First-principles data

[r2SCAN+rVV10] P63/mmc Zr(0001) on Cmcm YGe(111): work of separation W_sep = 2.68 J/m², shortest interfacial contact distance = 2.79 Å, junction contact potential = 0.616 eV
[r2SCAN+rVV10] cubic Pd(100) on an orthorhombic LaInO3(100) substrate (remark: this method failed a lab check: work of separation): work of separation W_sep = 1.76 J/m²
[r2SCAN+rVV10] P63/mmc Cr2AlC(10-10) on I-42d ZnSnSb2(110) (remark: this method failed a lab check: work of separation): work of separation W_sep = 1.43 J/m²
[r2SCAN+rVV10] cubic InP(110) on a cubic Ca3PN(110) substrate: work of separation W_sep = 0.877 J/m², shortest interfacial contact distance = 2.19 Å, interface dipole = 2.54 eV
[r2SCAN+rVV10] cubic Ge(110) on an orthorhombic LaScO3(100) substrate: work of separation W_sep = 1.39 J/m², shortest interfacial contact distance = 1.92 Å, interface dipole = 1.72 eV
[r2SCAN+rVV10] P-3m1 Pr2O2S(0001) on Pnma TaVO5(010): work of separation W_sep = 1.22 J/m², shortest interfacial contact distance = 1.78 Å, interface dipole = -1.81 eV
[r2SCAN+rVV10] tetragonal TaRu(110) on a TiSi2(010) [Cmcm] substrate, coincidence cell 2: work of separation W_sep = 4.69 J/m², shortest interfacial contact distance = 2.41 Å, junction contact potential = -0.587 eV
[r2SCAN+rVV10] cubic Ag(111) on a rhombohedral CaCO3(10-11) substrate (remark: this method failed a lab check: work of separation): work of separation W_sep = 0.432 J/m²
[r2SCAN+rVV10] cubic Li(110) on a tetragonal Mn3Ga(100) substrate, coincidence cell 2: work of separation W_sep = 1.92 J/m², shortest interfacial contact distance = 2.65 Å, junction contact potential = -1.20 eV
[r2SCAN+rVV10] hexagonal NbAu2(11-20) on a tetragonal SrWO4(001) substrate (remark: this method failed a lab check: work of separation): work of separation W_sep = 1.13 J/m²
[r2SCAN+rVV10] rhombohedral NaHF2(01-12) on an orthorhombic ZrO2(100) substrate, coincidence cell 2: work of separation W_sep = 0.913 J/m², shortest interfacial contact distance = 1.02 Å, interface dipole = -0.995 eV
[r2SCAN+rVV10] tetragonal Th2N2Te(102) on a rhombohedral GeSb2Te4(0001) substrate: work of separation W_sep = 0.460 J/m², shortest interfacial contact distance = 3.49 Å, interface dipole = -0.468 eV
[r2SCAN+rVV10] orthorhombic Fe3Al2Si4(001) on a hexagonal Ru(0001) substrate, coincidence cell 2: work of separation W_sep = 4.80 J/m², shortest interfacial contact distance = 2.26 Å, junction contact potential = -0.476 eV
[r2SCAN+rVV10] cubic TiC(100) on a monoclinic TaSb2(20-1) substrate: work of separation W_sep = 1.12 J/m², shortest interfacial contact distance = 2.19 Å, junction contact potential = -0.340 eV
[r2SCAN+rVV10] hexagonal GaN(0001)B on an orthorhombic SrH2(001) substrate, coincidence cell 2: work of separation W_sep = 1.95 J/m², shortest interfacial contact distance = 1.64 Å, interface dipole = 2.81 eV
[r2SCAN+rVV10] Fd-3m C(100) on I-42m Cu2CdSnS4(001): work of separation W_sep = 1.26 J/m², shortest interfacial contact distance = 1.92 Å